Relaxed structures from a DFT study of these cases:
- an N vacancy with added Cl near the interface of Si3N4 on the polar faces of Al0.25Ga0.75N
- an N vacancy near the interface of Si3N4 on the polar faces of Al0.25Ga0.75N

They can include metastable forms and reference structures, such as a clean host or a free molecule. Learned potentials proposed many of the starting structures, and made any amorphous part.

A periodic cell (Al20ClGa55H21N145Si50), relaxed in r2SCAN:
292
Lattice="11.4786 0 0 -0.4415 11.4701 0 -0.3003 -0.2072 23.7841" pbc="T T T"
H 7.245 10.307 0.009
N 10.197 1.196 0.454
N 0.042 6.632 0.529
N 9.17 4.407 0.669
N 6.984 1.981 0.753
N 3.826 2.716 0.825
N 0.746 3.518 0.829
N 6.088 5.027 0.758
N 2.124 8.898 0.812
N 10.56 9.678 0.798
N 4.299 11.081 0.768
N 1.634 0.417 0.92
N 3.1 5.803 0.919
N 8.3 7.371 0.911
N 5.241 8.042 0.892
N 7.46 10.421 0.99
Ga 8.735 2.495 1.226
Al 0.402 1.676 1.338
Ga 10.138 7.856 1.319
Al 9.245 10.967 1.284
Ga 6.532 0.283 1.407
Ga 3.354 0.895 1.425
Ga 5.685 3.185 1.382
Ga 2.574 4.099 1.444
Ga 10.948 4.871 1.386
Ga 7.834 5.572 1.436
Al 4.759 6.27 1.429
Ga 1.794 7.05 1.352
Al 0.838 10.188 1.385
Ga 6.982 8.631 1.534
Ga 3.896 9.331 1.474
N 8.784 2.514 3.23
N 9.226 10.943 3.201
N 0.357 1.756 3.251
N 5.656 3.321 3.337
N 10.966 4.842 3.294
N 1.741 7.114 3.348
N 10.101 7.842 3.284
N 0.863 10.077 3.296
N 6.521 0.214 3.352
N 3.489 0.957 3.367
N 2.573 4.06 3.391
N 7.821 5.548 3.363
N 4.819 6.331 3.35
N 6.943 8.616 3.446
N 3.892 9.325 3.398
Ga 1.682 0.447 3.899
Ga 10.096 1.245 3.918
Ga 6.995 2.018 3.916
Ga 9.207 4.279 3.924
Al 6.076 5.055 3.946
Al 3.04 5.83 3.908
Ga 10.548 9.66 3.895
Ga 7.457 10.45 3.936
Ga 3.898 2.755 3.971
Ga 0.803 3.516 3.953
Ga -0.024 6.602 3.958
Ga 8.33 7.344 3.966
Al 5.202 8.08 3.985
Al 2.135 8.858 3.973
Ga 4.341 11.146 4.014
N 6.087 5.038 5.835
N 3.003 5.845 5.838
N 10.544 9.669 5.849
N 1.697 0.469 5.871
N 10.1 1.229 5.874
N 6.985 1.967 5.89
N 3.891 2.753 5.917
N 0.775 3.546 5.912
N 9.264 4.288 5.878
N -0.009 6.546 5.911
N 8.328 7.36 5.941
N 5.168 8.135 5.866
N 2.162 8.854 5.878
N 7.421 10.48 5.892
N 4.369 11.132 5.97
Ga 7.862 5.501 6.423
Ga 10.17 7.883 6.447
Ga 6.933 8.691 6.426
Al 6.541 0.228 6.514
Ga 3.452 0.968 6.547
Ga 0.385 1.739 6.544
Ga 8.765 2.49 6.499
Ga 5.659 3.255 6.519
Ga 2.567 4.053 6.51
Al 10.986 4.801 6.508
Ga 4.771 6.327 6.502
Al 1.732 7.098 6.474
Al 3.881 9.377 6.508
Ga 0.841 10.16 6.526
Ga 9.214 10.924 6.522
N 6.534 0.228 8.424
N 8.759 2.505 8.449
N 10.986 4.799 8.419
N 7.814 5.522 8.39
N 1.731 7.102 8.373
N 10.13 7.905 8.408
N 6.924 8.654 8.402
N 3.921 9.341 8.407
N 3.427 1.011 8.518
N 0.42 1.705 8.523
N 5.623 3.293 8.486
N 2.61 4.017 8.479
N 4.833 6.334 8.476
Ga 8.31 7.361 8.512
N 0.861 10.207 8.501
N 9.214 10.915 8.482
Ga 9.202 4.303 9.021
Al 6.094 5.036 9.025
Ga -0.03 6.606 9.012
Al 5.216 8.11 9.017
Ga 10.094 1.235 9.108
Ga 6.982 2.009 9.078
Al 3.892 2.763 9.089
Ga 0.841 3.519 9.125
Ga 3.023 5.82 9.078
Ga 2.149 8.868 9.102
Ga 7.434 10.43 9.07
Ga 4.311 11.147 9.056
Al 1.725 0.468 9.155
Ga 10.574 9.692 9.156
N 6.086 4.996 10.932
Cl 8.383 7.389 10.875
N 5.191 8.119 10.925
N 3.889 2.772 10.996
N 9.195 4.292 10.967
N 2.988 5.838 11.036
N 0.038 6.628 10.956
N 4.264 11.068 11.014
N 1.715 0.495 11.096
N 10.085 1.3 11.057
N 7.042 2.014 11.065
N 0.821 3.509 11.131
N 2.182 8.81 11.086
N 7.437 10.476 11.05
N 10.626 9.809 11.181
Ga 10.976 4.865 11.544
Ga 6.457 0.232 11.598
Al 8.807 2.543 11.601
Ga 5.632 3.21 11.636
Ga 4.778 6.29 11.567
Al 3.892 9.298 11.614
Ga 3.488 0.992 11.706
Al 0.36 1.723 11.656
Ga 7.748 5.288 11.743
Al 1.729 7.062 11.686
Ga 6.744 8.876 11.726
Ga 2.596 4.061 11.785
Ga 10.515 8.045 11.764
Ga 9.177 11.035 11.826
Ga 0.997 10.187 11.887
H 0.255 1.582 13.239
H 3.836 1.171 13.315
N 6.093 -0.003 13.429
N 8.929 2.952 13.416
N 10.811 5.189 13.48
N 8.098 5.762 13.537
N 5.016 6.096 13.458
N 10.023 7.796 13.538
N 6.973 8.248 13.466
N 1.4 7.161 13.56
N 4.069 8.684 13.575
N 5.553 3.153 13.71
N 2.937 4.278 13.665
N 8.984 0.046 13.905
H 6.525 3.373 13.95
H -0.001 4.509 13.89
N 1.618 9.843 13.85
Si 9.181 4.554 13.987
Si 8.41 7.42 14.025
H 4.274 9.615 13.976
Si 5.474 7.592 14.08
Si 4.543 4.643 14.215
Si -0.182 6.807 14.172
H 0.436 2.642 14.312
Si 2.394 8.35 14.346
Si 5.509 1.329 14.43
H 9.292 11.006 14.419
Si 6.928 11.231 14.54
Si 8.794 1.741 14.625
N 0.546 3.379 15.027
Si 2.169 3.888 15.133
Si 0.897 10.601 15.129
N 7.186 1.425 15.166
N 1.505 0.805 15.386
N 10.668 10.633 15.549
N 9.212 4.317 15.647
N 3.37 2.721 15.705
N 8.469 7.865 15.72
N 4.617 0.426 15.783
N 10.076 1.839 15.809
N 5.691 7.641 15.78
N 6.555 10.171 15.797
N 4.703 4.826 15.944
N -0.378 6.779 15.902
N 2.809 8.032 16.027
Si -0.119 0.798 16.15
Si 10.626 3.445 16.067
Si 3.002 1.165 16.159
H 9.057 5.109 16.259
N 1.948 5.247 16.255
Si 7.032 8.594 16.31
Si 4.536 3.332 16.841
Si 9.806 7.585 16.772
Si 4.37 7.917 16.776
N 1.287 10.021 16.77
Si 5.243 10.853 16.798
H 6.401 2.041 16.912
Si 0.506 5.736 17.038
Si 3.444 5.386 17.06
Si -0.365 10.194 17.171
N 4.24 9.557 17.415
N 11.085 4.203 17.499
Si 2.504 9.156 17.476
N 5.686 2.348 17.581
H 6.813 6.038 17.696
N 2.571 1.354 17.799
N 10.302 8.911 17.81
N -0.152 0.309 17.874
N 6.847 0.112 18.036
N 9.396 6.428 17.952
N 4.056 6.686 17.965
N 7.087 8.761 18.017
N 3.489 3.995 18.052
H 2.006 0.623 18.205
H 8.741 2.138 18.511
N 0.607 6.739 18.461
Si 7.924 5.985 18.659
Si 7.367 10.356 18.744
Si 2.66 2.732 18.799
Si 10.059 3.879 18.932
Si 5.912 1.271 19.013
N 9.636 2.2 18.989
N 8.353 4.421 19.202
Si 10.565 6.507 19.241
N 2.101 8.84 19.204
Si 10.355 0.68 19.288
N 8.972 10.666 19.369
Si 10.105 9.293 19.514
Si 6.498 8.12 19.584
Si 4.274 6.269 19.689
N 4.97 -0.067 19.808
N 1.287 3.026 19.824
Si 1.605 7.261 19.814
N 10.924 4.976 19.949
N 3.802 2.301 19.981
N 5.424 4.896 20.015
N 2.565 5.852 20.14
N 7.494 6.856 20.108
N 4.89 7.917 20.133
N 6.394 2.471 20.23
N 9.895 7.767 20.181
N 6.632 9.75 20.177
Si 7.106 4.037 20.298
N 2.135 0.314 20.364
Si 1.712 10.06 20.446
Si 1.123 4.649 20.48
N -0.034 9.884 20.468
Si 3.767 0.74 20.649
Si 4.89 3.366 20.611
Si 4.775 9.735 20.661
Si 1.12 1.592 20.909
N 10.983 0.93 20.996
H -0.391 10.702 20.979
Si 8.69 7.37 21.332
N 0.705 7.365 21.42
H 0.167 8.232 21.382
N 3.132 9.875 21.533
Si 7.255 10.097 21.775
N 8.359 0.285 22.006
N 7.344 4.318 22.03
N 0.773 4.827 22.188
N 9.542 6.027 22.216
N 8.201 8.747 22.175
H 7.557 0.83 22.347
N 4.067 0.943 22.325
N 4.503 3.648 22.263
N 5.524 10.149 22.261
Si 9.803 1.253 22.374
N 1.663 2.296 22.389
N 10.103 3.035 22.366
H 5.469 6.139 22.382
Si -0.166 6.24 22.505
Si 8.953 4.402 22.684
Si 5.761 4.75 22.792
Si 4.043 10.83 22.809
Si 3.416 2.414 22.892
Si 0.363 3.346 22.893
H 1.902 8.669 23.575
H 10.208 9.443 23.557
H 7.938 7.323 23.684
H 4.976 7.897 23.656

A periodic cell (Al20ClGa55H21N145Si50, charge +2), relaxed in r2SCAN:
292
Lattice="11.4786 0 0 -0.4415 11.4701 0 -0.3003 -0.2072 23.7841" pbc="T T T"
H 7.256 10.307 0.021
N 10.197 1.204 0.468
N 0.042 6.635 0.542
N 9.176 4.41 0.681
N 6.991 1.986 0.777
N 3.833 2.72 0.831
N 0.751 3.524 0.836
N 6.092 5.032 0.765
N 2.127 8.903 0.824
N 10.562 9.682 0.813
N 4.304 11.086 0.773
N 1.636 0.423 0.942
N 3.102 5.809 0.944
N 8.305 7.374 0.925
N 5.248 8.049 0.907
N 7.465 10.424 1.003
Ga 8.744 2.499 1.223
Al 0.403 1.683 1.343
Ga 10.14 7.86 1.323
Al 9.248 10.973 1.29
Ga 6.534 0.284 1.406
Ga 3.36 0.899 1.424
Ga 5.687 3.193 1.381
Ga 2.578 4.1 1.443
Ga 10.955 4.875 1.386
Ga 7.837 5.575 1.439
Al 4.765 6.275 1.431
Ga 1.795 7.056 1.355
Al 0.841 10.192 1.392
Ga 6.989 8.635 1.543
Ga 3.901 9.337 1.478
N 8.79 2.517 3.241
N 9.228 10.947 3.215
N 0.358 1.762 3.264
N 5.66 3.325 3.345
N 10.969 4.849 3.302
N 10.102 7.848 3.299
N 0.863 10.083 3.309
N 6.525 0.216 3.36
N 3.491 0.961 3.376
N 2.576 4.062 3.397
N 7.828 5.554 3.377
N 4.824 6.336 3.359
N 1.74 7.121 3.361
N 3.895 9.33 3.408
N 6.952 8.619 3.464
Ga 1.685 0.453 3.894
Ga 10.099 1.249 3.923
Ga 6.997 2.022 3.907
Ga 0.807 3.522 3.949
Ga 9.211 4.283 3.921
Al 6.078 5.059 3.946
Al 3.043 5.835 3.899
Ga 10.55 9.666 3.896
Ga 7.459 10.455 3.936
Ga 3.901 2.759 3.967
Ga -0.021 6.609 3.962
Ga 8.334 7.348 3.971
Al 5.205 8.084 3.986
Al 2.136 8.864 3.976
Ga 4.343 11.151 4.013
N 6.088 5.044 5.838
N 3.003 5.851 5.84
N 1.695 0.472 5.88
N 10.1 1.233 5.887
N 6.988 1.972 5.892
N 3.891 2.758 5.918
N 0.775 3.552 5.915
N 9.264 4.293 5.882
N -0.015 6.556 5.924
N 5.171 8.137 5.873
N 2.159 8.862 5.888
N 10.543 9.678 5.857
N 7.424 10.485 5.899
N 8.335 7.368 5.964
N 4.37 11.138 5.976
Ga 7.86 5.503 6.416
Ga 6.931 8.698 6.42
Al 6.542 0.233 6.51
Ga 3.453 0.973 6.538
Ga 0.388 1.747 6.538
Ga 8.764 2.497 6.493
Ga 5.66 3.259 6.51
Ga 2.569 4.059 6.501
Al 10.987 4.806 6.506
Ga 4.77 6.328 6.496
Al 1.733 7.102 6.471
Ga 10.177 7.897 6.452
Al 3.882 9.382 6.504
Ga 0.838 10.164 6.525
Ga 9.213 10.928 6.52
N 6.538 0.228 8.427
N 8.76 2.51 8.448
N 10.986 4.807 8.419
N 7.819 5.533 8.385
N 1.73 7.106 8.373
N 10.133 7.928 8.427
N 6.925 8.658 8.401
N 3.919 9.343 8.404
N 3.423 1.011 8.511
N 0.417 1.712 8.522
N 5.628 3.293 8.479
N 2.609 4.019 8.473
N 4.834 6.332 8.474
Ga 8.311 7.369 8.502
N 0.846 10.204 8.514
N 9.211 10.919 8.489
Ga 9.201 4.313 9.011
Al 6.097 5.035 9.02
Ga -0.028 6.611 9.005
Al 5.213 8.108 9.006
Ga 4.306 11.15 9.046
Al 1.722 0.47 9.148
Ga 10.093 1.244 9.094
Ga 6.98 2.014 9.069
Al 3.892 2.765 9.079
Ga 0.844 3.527 9.118
Ga 3.024 5.82 9.072
Ga 2.151 8.87 9.093
Ga 7.428 10.43 9.06
Ga 10.565 9.714 9.163
N 6.093 4.986 10.931
N 0.031 6.646 10.947
Cl 8.384 7.402 10.864
N 5.183 8.118 10.913
N 10.079 1.294 11.045
N 3.883 2.771 10.985
N 9.194 4.3 10.951
N 2.989 5.842 11.027
N 7.434 10.466 11.043
N 4.266 11.066 10.998
N 1.703 0.487 11.08
N 7.041 2.014 11.054
N 0.812 3.515 11.126
N 2.163 8.818 11.075
N 10.599 9.822 11.215
Ga 10.972 4.875 11.542
Ga 6.448 0.237 11.587
Al 0.36 1.724 11.648
Al 8.806 2.553 11.58
Ga 5.624 3.2 11.633
Ga 4.779 6.285 11.567
Al 3.884 9.299 11.607
Ga 3.478 0.99 11.706
Ga 7.753 5.297 11.736
Al 1.729 7.062 11.681
Ga 6.732 8.863 11.718
Ga 2.598 4.063 11.787
Ga 10.502 8.037 11.772
Ga 9.141 11.057 11.797
Ga 1.009 10.195 11.883
H 0.231 1.501 13.22
H 3.732 1.126 13.282
N 6.11 0 13.415
N 8.949 2.954 13.386
N 10.816 5.194 13.469
N 8.106 5.76 13.521
N 5.031 6.092 13.45
N 1.396 7.165 13.544
N 10.023 7.806 13.539
N 6.976 8.254 13.454
N 4.066 8.689 13.554
N 5.57 3.133 13.714
N 2.948 4.283 13.655
N 9.035 -0.004 13.807
N 1.59 9.846 13.81
H 6.543 3.373 13.938
H 0.005 4.514 13.884
Si 9.191 4.554 13.978
Si 8.409 7.419 14.025
H 4.274 9.617 13.964
Si 5.474 7.594 14.076
Si 4.551 4.643 14.22
Si -0.179 6.81 14.174
H 0.453 2.635 14.314
Si 2.391 8.354 14.331
H 9.338 10.982 14.374
Si 5.594 1.33 14.457
Si 6.967 11.195 14.5
Si 8.845 1.731 14.579
N 0.554 3.387 15.007
N 7.262 1.392 15.137
Si 2.177 3.895 15.129
Si 0.9 10.608 15.114
N 1.526 0.808 15.372
N 10.673 10.642 15.527
N 9.216 4.309 15.633
N 3.382 2.735 15.697
N 8.47 7.851 15.715
N 4.659 0.454 15.765
N 10.103 1.831 15.769
N 5.694 7.65 15.768
N 6.592 10.171 15.782
N 4.714 4.835 15.941
N -0.376 6.776 15.895
N 2.813 8.045 16.003
Si -0.097 0.799 16.145
Si 3.023 1.178 16.146
Si 10.634 3.444 16.057
N 1.954 5.254 16.245
H 9.047 5.092 16.253
Si 7.04 8.589 16.312
N 1.286 10.013 16.743
Si 4.545 3.343 16.844
Si 9.809 7.578 16.771
Si 4.372 7.926 16.764
Si 5.272 10.861 16.791
H 6.44 2.074 16.938
Si 0.512 5.736 17.037
Si 3.447 5.393 17.058
Si -0.366 10.191 17.155
N 4.245 9.573 17.386
N -0.387 4.199 17.489
Si 2.508 9.166 17.466
N 5.7 2.363 17.582
H 6.818 6.038 17.698
N 2.591 1.355 17.786
N 10.3 8.912 17.797
N -0.143 0.308 17.86
N 9.402 6.422 17.95
N 6.853 0.118 18.031
N 3.493 4.001 18.049
N 4.056 6.699 17.956
N 7.089 8.766 18.014
H 2.041 0.616 18.199
H 8.729 2.14 18.55
N 0.611 6.744 18.454
Si 7.929 5.984 18.662
Si 7.374 10.361 18.745
Si 2.672 2.732 18.797
Si 10.066 3.88 18.93
Si 5.912 1.276 19.018
N 9.65 2.201 18.977
N 8.361 4.422 19.206
Si 10.571 6.507 19.241
N 2.107 8.85 19.193
Si 10.364 0.68 19.283
N 8.981 10.669 19.361
Si 10.111 9.295 19.507
Si 6.504 8.123 19.584
Si 4.279 6.275 19.687
N 4.979 -0.069 19.81
N 1.303 3.028 19.828
Si 1.611 7.268 19.808
N 10.935 4.976 19.945
N 3.825 2.297 19.968
N 5.429 4.901 20.017
N 2.57 5.859 20.135
N 7.501 6.859 20.109
N 4.894 7.922 20.127
N 6.406 2.473 20.236
N 9.9 7.769 20.177
N 6.642 9.752 20.178
Si 7.115 4.04 20.302
N 2.143 0.321 20.36
Si 1.718 10.066 20.44
Si 1.135 4.654 20.48
N -0.026 9.889 20.456
Si 4.899 3.369 20.613
Si 3.776 0.739 20.65
Si 4.782 9.734 20.663
Si 1.128 1.595 20.911
N 10.989 0.934 20.998
H -0.387 10.701 20.974
Si 8.696 7.374 21.333
N 0.709 7.371 21.42
H 0.169 8.237 21.379
N 3.138 9.879 21.532
Si 7.263 10.096 21.778
N 8.367 0.286 22.009
N 7.348 4.324 22.038
N 0.781 4.832 22.191
N 9.549 6.032 22.222
N 8.209 8.748 22.185
H 7.559 0.838 22.322
N 4.072 0.946 22.328
N 4.507 3.651 22.267
N 5.531 10.148 22.266
Si 9.806 1.26 22.368
N 1.667 2.296 22.396
N 10.108 3.039 22.375
H 5.47 6.148 22.392
Si -0.16 6.244 22.503
Si 8.959 4.407 22.688
Si 5.765 4.757 22.792
Si 4.05 10.832 22.808
Si 3.422 2.416 22.893
Si 0.37 3.351 22.895
H 1.904 8.675 23.587
H 10.205 9.444 23.572
H 7.944 7.33 23.697
H 4.987 7.908 23.67

A periodic cell (Al20ClGa55H21N145Si50, charge +2), relaxed in HSE06:
292
Lattice="11.4786 0 0 -0.4415 11.4701 0 -0.3003 -0.2072 23.7841" pbc="T T T"
H 7.279 10.304 0.025
N 10.197 1.205 0.469
N 0.037 6.636 0.537
N 9.173 4.412 0.681
N 6.991 1.986 0.8
N 3.831 2.719 0.829
N 0.75 3.525 0.835
N 6.09 5.032 0.764
N 2.123 8.905 0.836
N 10.561 9.683 0.827
N 4.304 11.082 0.768
N 8.305 7.377 0.93
N 5.246 8.049 0.918
N 1.635 0.422 0.961
N 3.098 5.81 0.968
N 7.466 10.421 1.01
Ga 8.744 2.5 1.228
Al 0.403 1.684 1.348
Ga 10.139 7.861 1.331
Al 9.249 10.975 1.302
Ga 6.534 0.28 1.409
Ga 3.363 0.899 1.425
Ga 5.684 3.195 1.383
Ga 2.576 4.097 1.448
Ga 10.954 4.876 1.383
Ga 7.833 5.577 1.439
Al 4.763 6.274 1.44
Ga 1.788 7.058 1.36
Al 0.839 10.194 1.409
Ga 3.898 9.336 1.483
Ga 6.988 8.634 1.551
N 8.791 2.518 3.246
N 9.227 10.947 3.225
N 0.355 1.763 3.27
N 5.658 3.326 3.348
N 10.966 4.851 3.3
N 10.099 7.847 3.307
N 0.861 10.083 3.322
N 6.523 0.214 3.364
N 3.493 0.961 3.378
N 2.573 4.06 3.401
N 7.827 5.555 3.378
N 4.825 6.336 3.366
N 1.734 7.122 3.365
N 3.893 9.331 3.413
N 6.951 8.619 3.471
Ga 1.686 0.455 3.894
Ga 10.098 1.25 3.927
Ga 6.996 2.022 3.905
Ga 9.21 4.283 3.923
Al 3.04 5.835 3.896
Ga 10.548 9.664 3.903
Ga 7.455 10.456 3.942
Ga 3.9 2.76 3.971
Ga 0.803 3.526 3.951
Al 6.077 5.058 3.95
Ga -0.024 6.607 3.967
Ga 8.331 7.347 3.978
Al 5.202 8.084 3.992
Al 2.136 8.862 3.982
Ga 4.342 11.151 4.019
N 6.088 5.043 5.843
N 3.001 5.849 5.84
N 1.693 0.472 5.881
N 10.098 1.232 5.891
N 6.986 1.972 5.894
N 3.889 2.757 5.922
N 0.773 3.552 5.917
N 9.261 4.292 5.885
N -0.018 6.556 5.928
N 5.17 8.136 5.878
N 2.157 8.861 5.894
N 10.54 9.676 5.863
N 7.423 10.484 5.904
N 8.332 7.367 5.973
N 4.367 11.138 5.98
Ga 7.858 5.502 6.42
Ga 6.928 8.698 6.424
Al 6.541 0.233 6.513
Ga 3.45 0.973 6.541
Ga 0.386 1.746 6.539
Ga 8.762 2.495 6.495
Ga 5.657 3.257 6.511
Ga 2.567 4.059 6.501
Al 10.985 4.805 6.509
Ga 4.767 6.327 6.495
Al 1.731 7.1 6.473
Ga 10.175 7.896 6.458
Al 3.881 9.38 6.506
Ga 0.837 10.165 6.526
Ga 9.211 10.928 6.524
N 6.536 0.227 8.431
N 8.757 2.509 8.45
N 10.983 4.806 8.422
N 7.817 5.532 8.388
N 1.728 7.104 8.375
N 10.128 7.926 8.432
N 6.923 8.657 8.405
N 3.917 9.342 8.407
N 3.422 1.009 8.513
N 0.414 1.712 8.523
N 5.625 3.292 8.48
N 2.607 4.02 8.473
N 4.831 6.33 8.474
Ga 8.307 7.367 8.502
N 0.842 10.202 8.514
N 9.208 10.918 8.494
Ga 9.198 4.31 9.012
Al 6.094 5.034 9.023
Ga -0.031 6.61 9.006
Al 5.211 8.105 9.007
Ga 4.305 11.148 9.046
Al 1.719 0.469 9.147
Ga 10.09 1.243 9.094
Ga 6.977 2.014 9.07
Al 3.888 2.765 9.079
Ga 0.843 3.525 9.117
Ga 3.022 5.819 9.073
Ga 2.148 8.869 9.09
Ga 7.425 10.429 9.064
Ga 10.563 9.713 9.167
N 6.09 4.983 10.935
N 0.027 6.645 10.949
Cl 8.379 7.399 10.868
N 5.181 8.113 10.916
N 10.076 1.292 11.044
N 3.88 2.771 10.986
N 9.193 4.299 10.953
N 2.986 5.841 11.029
N 4.266 11.061 10.999
N 1.7 0.484 11.076
N 7.037 2.013 11.054
N 0.811 3.516 11.121
N 2.158 8.817 11.073
N 7.43 10.462 11.05
N 10.595 9.819 11.22
Ga 10.97 4.872 11.542
Ga 6.446 0.236 11.59
Al 0.358 1.725 11.64
Al 8.803 2.551 11.579
Ga 5.619 3.197 11.633
Ga 4.776 6.281 11.57
Al 3.878 9.293 11.601
Ga 3.475 0.987 11.699
Ga 7.751 5.292 11.736
Al 1.725 7.062 11.681
Ga 6.726 8.86 11.723
Ga 2.595 4.062 11.786
Ga 10.5 8.034 11.777
Ga 9.138 11.058 11.797
Ga 1.005 10.194 11.881
H 0.237 1.501 13.213
H 3.719 1.122 13.28
N 6.11 0.014 13.421
N 8.946 2.953 13.384
N 10.817 5.189 13.47
N 8.106 5.754 13.52
N 5.031 6.082 13.453
N 1.385 7.171 13.544
N 10.014 7.796 13.54
N 6.97 8.244 13.456
N 4.06 8.68 13.553
N 5.563 3.126 13.721
N 2.941 4.286 13.658
N 9.032 0.003 13.813
N 1.586 9.846 13.81
H 6.533 3.37 13.943
H 0.001 4.512 13.889
Si 9.193 4.552 13.974
Si 8.402 7.409 14.028
H 4.27 9.605 13.96
Si 5.468 7.585 14.076
Si 4.541 4.636 14.226
Si -0.188 6.806 14.174
H 0.459 2.633 14.329
Si 2.385 8.356 14.329
H 9.333 10.993 14.38
Si 5.598 1.339 14.465
Si 6.963 11.205 14.505
Si 8.846 1.735 14.582
N 0.557 3.387 15.015
N 7.264 1.396 15.144
Si 2.176 3.903 15.136
Si 0.902 10.609 15.116
N 1.528 0.808 15.377
N 10.676 10.648 15.527
N 9.217 4.304 15.628
N 3.38 2.742 15.697
N 8.462 7.848 15.716
N 4.66 0.467 15.766
N 10.109 1.834 15.766
N 5.688 7.651 15.767
N 6.587 10.175 15.783
N 4.7 4.836 15.946
N -0.385 6.771 15.894
N 2.81 8.047 16.003
Si -0.093 0.801 16.145
Si 3.024 1.185 16.147
Si 10.634 3.446 16.057
H 9.044 5.083 16.249
N 1.945 5.256 16.253
Si 7.034 8.591 16.308
N 1.282 10.014 16.741
Si 4.534 3.345 16.849
Si 9.804 7.576 16.771
Si 4.369 7.93 16.763
Si 5.27 10.867 16.79
H 6.423 2.065 16.94
Si 0.498 5.736 17.039
Si 3.438 5.397 17.062
Si -0.368 10.193 17.153
N 4.238 9.577 17.377
N 11.082 4.205 17.489
Si 2.505 9.165 17.46
N 5.685 2.359 17.581
H 6.815 6.047 17.704
N 2.584 1.366 17.784
N 10.295 8.912 17.791
N -0.144 0.309 17.858
N 6.838 0.122 18.032
N 9.402 6.421 17.952
N 4.049 6.705 17.956
N 7.081 8.772 18.011
N 3.491 4.007 18.056
H 2.034 0.627 18.195
N 0.604 6.748 18.451
H 8.717 2.151 18.597
Si 7.929 5.989 18.666
Si 7.365 10.367 18.739
Si 2.675 2.733 18.803
Si 10.064 3.888 18.929
Si 5.892 1.284 19.019
N 9.656 2.209 18.976
N 8.36 4.428 19.212
Si 10.569 6.513 19.244
N 2.107 8.849 19.186
Si 10.365 0.684 19.282
N 8.976 10.675 19.351
Si 10.105 9.3 19.497
Si 6.501 8.126 19.58
Si 4.274 6.28 19.683
N 4.978 -0.069 19.811
N 1.31 3.036 19.834
Si 1.604 7.269 19.8
N 10.937 4.981 19.945
N 3.834 2.288 19.963
N 5.424 4.906 20.028
N 2.565 5.864 20.131
N 7.496 6.863 20.109
N 4.892 7.928 20.121
N 6.403 2.484 20.229
N 9.892 7.777 20.175
N 6.64 9.755 20.175
Si 7.107 4.054 20.304
N 2.138 0.325 20.354
N -0.027 9.893 20.438
Si 1.717 10.069 20.427
Si 1.134 4.662 20.48
Si 4.898 3.367 20.615
Si 3.771 0.73 20.654
Si 4.782 9.741 20.657
Si 1.128 1.601 20.91
N 10.99 0.936 20.999
H -0.385 10.704 20.957
Si 8.689 7.377 21.33
N 0.694 7.367 21.403
H 0.149 8.227 21.353
N 3.138 9.893 21.519
Si 7.261 10.094 21.774
N 8.373 0.278 22.016
N 7.345 4.327 22.039
N 0.776 4.833 22.191
N 9.543 6.032 22.218
N 8.197 8.744 22.185
H 7.564 0.835 22.309
N 4.065 0.945 22.33
N 4.504 3.647 22.267
N 5.529 10.15 22.258
Si 9.809 1.257 22.373
N 1.665 2.298 22.397
N 10.105 3.037 22.382
H 5.459 6.146 22.395
Si -0.17 6.241 22.495
Si 8.956 4.408 22.689
Si 5.76 4.755 22.79
Si 4.05 10.832 22.802
Si 3.418 2.416 22.892
Si 0.365 3.35 22.895
H 1.893 8.687 23.6
H 10.21 9.451 23.588
H 7.949 7.337 23.704
H 4.986 7.899 23.683
